Simulation summary

Compound	Space group	Case	Method	Remark	κ<sub>L</sub> (⊥ c, 300 K) [W m⁻¹ K⁻¹]	Lattice thermal conductivity along the c axis at room temperature [W m⁻¹ K⁻¹]
4H-SiC	P63mc	Fe on Si's site, 4H polytype, hexagonal (h) Si site, charge -1, 5 unpaired electrons, no free-carrier scattering, 1e20 defects/cm³	HSE06 (partly with r2SCAN force constants) + T-matrix and Boltzmann transport	the same calculation in r2SCAN missed its lab check on dopants that give free carriers; the defect's scattering is probably a little low; leaves out scattering by the defect's spin or reorientation	252	222